Simulation summary

Within MVS, WMo2 (P-1) (+3% biaxial strain parallel to (010), zero out-of-plane strain) is found to have a density of states within about 0.2 eV of the Fermi level of 0.527 states/eV per atom.